Simulation summary

Task: estimate the RPBE result for orthorhombic PrCuGe2(131) (space group Cmcm).
Answer: RPBE ΔE_ads(*N) 0.39 eV